Simulation summary

When CH3C(CH2)CH3* on Al/Sc-terminated Al3Sc(111) is calculated with optB88-vdW//rev-vdW-DF2 (remark: the same calculation in rev-vdW-DF2 missed its lab check), the E_ads (negative if bound) is -0.69 eV and the ΔE_form (ref. CH4(g) and H2(g)) is 2.58 eV.